Calculated properties

formula	case	method	WBI(Ge–O_leaving)	intrinsic atomic orbital (IAO) charge on the Ge center [e]	partial charge on the leaving oxygen from intrinsic atomic orbital analysis [e]	Wiberg index for the partially formed Ge-F bond
the first transition state in the aqueous cleavage of the Ge-O bond of Ge(OH)3-OGeH3 (a cluster model of GeO2) by HF	3 further explicit waters, etchant at 1 mol/L, associative path; at this point: Ge-F forms and 2 H transfers	ωB97M-V/SMD//B3LYP-D4	0.74	1.74	-0.92	0.18